Computed values

According to HSE06 hybrid DFT, a •In≡P2O dangling bond with an added F, near the Al2O3/InP(001) interface with In termination (in InP, 0.3 Å from the lower cation-terminated InP(001)/Al2O3 interface (no. 2)) (remark: one site in one model; shallow levels aren't counted; a lower structure may be missing; the passivant also bonds to other atoms) has a q (E_VBM ≤ E_F ≤ E_CBM, InP) of 0.00 e. According to r2SCAN meta-GGA, an In dangling bond with two P and one O back bonds near the interface between HfO2 and In-terminated InP(001) (in InP, 1.0 Å from the lower cation-terminated InP(001)/HfO2 interface (no. 2)) (remark: one site in one model; shallow levels aren't counted) has a q (E_VBM ≤ E_F ≤ E_CBM, InP) of 1 e.